Simulation summary

Formula	Space group	Case	Functional	Result
Pt4GeSi3	R3	on the lattice of Co4GeSi3	r2SCAN meta-GGA	D(E) averaged from about 0.2 eV below to about 0.2 eV above E_F 0.209 states/eV per atom
Co₃Fe₅	Im3̄m	(111)-plane biaxial strain: +3%	DFT-LDA	D(E) averaged from about 0.2 eV below to about 0.2 eV above E_F 0.616 states/eV per atom; spin polarization near E_F -37.33 %; highest spin moment of any atom 2.652 Bohr magnetons